- Sc2H2IBr3 in P3m1, no. 156: PET-MAD-S 1.6+D3(BJ) (machine-learned potential) lowest ω_opt(Γ) (< 0 if imaginary) 21.90 1/cm
- InSH in Pm: rev-vdW-DF2 average electron effective mass 0.31 m₀
- LaNi3PtGa6 in Amm2, no. 38: HSE06 heat of formation -0.6 eV/atom
- RhNi4 in I4/mmm, no. 139: r2SCAN heat of formation 0.0 eV/atom